Calculated properties

MACE-MPA-0 (machine-learned potential) predicts that monoclinic Hf2GeSiO8 [#12] has a formation energy from the elements of -2.9 eV per atom.

SevenNet-l3i5 (machine-learned potential) predicts that monoclinic AlNbN2Br2 [#6] (remark: doubtful: it includes the strain energy of another functional's geometry) has a formation energy from the elements of -0.8 eV per atom.

PBE+D3 gives monoclinic Zn2SnSiN4 [#7] (remark: doubtful: it includes the strain energy of another functional's geometry) a formation energy from the elements of -0.4 eV per atom.

PET-OMat-S (machine-learned potential) predicts that rhombohedral VTaC2 [#166] has a formation energy from the elements of -0.5 eV per atom.

GGA-PBEsol gives triclinic YInAl10N12 [#2] (remark: doubtful: it includes the strain energy of another functional's geometry) a formation energy from the elements of -1.3 eV per atom.

r²SCAN gives monoclinic TaNbTiVO8 [#8] (remark: doubtful: it includes the strain energy of another functional's geometry) a formation energy from the elements of -2.9 eV per atom.

r²SCAN gives orthorhombic WMoS4 [#51] (remark: doubtful: it includes the strain energy of another functional's geometry) a formation energy from the elements of -0.9 eV per atom.

GGA-PBE gives monoclinic TiNb2Al9 [#12] (remark: doubtful: it includes the strain energy of another functional's geometry) a formation energy from the elements of -0.4 eV per atom.

PET-OMat-S (machine-learned potential) gives monoclinic MnFeCoPd3Ni6 [#6] a formation energy from the elements of 0.0 eV per atom.

PET-MAD-S 1.6 (machine-learned potential) gives monoclinic In4P3As [#8] a formation energy from the elements of -0.4 eV per atom.

PW91 predicts that rhombohedral In3Ga2P4As [#160] (remark: doubtful: it includes the strain energy of another functional's geometry) has a formation energy from the elements of -0.3 eV per atom.

PBE+D3(BJ) predicts that trigonal TaMo2SnSe4S4 [#156] has a formation energy from the elements of -0.6 eV per atom.

r²SCAN predicts that tetragonal NaAgSc2Te2Se2 [#123] has a formation energy from the elements of -1.2 eV per atom.

LDA gives a free-standing 2D crystal of Ge4TeSe3 a formation energy from the elements of 0.0 eV per atom.

MACE-MPA-0+D3(BJ) (machine-learned potential) gives Ga4Te3S [Cm] a formation energy from the elements of -0.4 eV per atom.

LDA gives monoclinic InGa5Te5Se [#8] (remark: doubtful: it includes the strain energy of another functional's geometry) a formation energy from the elements of -0.3 eV per atom.

GGA-PBE gives Co4HfZrSi3Ge [Amm2] a formation energy from the elements of -0.7 eV per atom.

GGA-PBE gives hexagonal TiNbN2 [#187] (remark: doubtful: it includes the strain energy of another functional's geometry) a formation energy from the elements of -1.2 eV per atom.

PBE+D3 gives orthorhombic Cs2Pb2ICl3Br2 [#69] a formation energy from the elements of -1.6 eV per atom.

PET-OMat-S (machine-learned potential) predicts that PdCuGe4 [R-3m] has a formation energy from the elements of 0.0 eV per atom.

LDA predicts that monoclinic Ge6Si3C [#8] has a formation energy from the elements of 0.2 eV per atom.

LAK predicts that orthorhombic WCrO6 [#74] (remark: doubtful: it includes the strain energy of another functional's geometry) has a formation energy from the elements of -1.8 eV per atom.

GGA-PBE gives orthorhombic InTaO2S2 [#65] a formation energy from the elements of -1.4 eV per atom.

TPSS gives rhombohedral PbSnSSe [#160] (remark: doubtful: it includes the strain energy of another functional's geometry) a formation energy from the elements of -0.5 eV per atom.